Computed values

When spinel CoNi₂O₄ [Fd-3m] is calculated with PBE+U, the energy of formation is -1.21 eV/atom.
We ran revPBE+D3(BJ) on ordered AlP₀.₅As₀.₅ [R3m] (remark: doubtful: it includes the strain energy of another functional's geometry) and found that its energy of formation is -0.44 eV/atom.
When TiTaO₄ [R-3m] is calculated with BLYP (remark: doubtful: it includes the strain energy of another functional's geometry), the energy of formation is -2.81 eV/atom.
When PdPtGe [Amm2] is calculated with LAK (remark: doubtful: it includes the strain energy of another functional's geometry), the energy of formation is -0.41 eV/atom.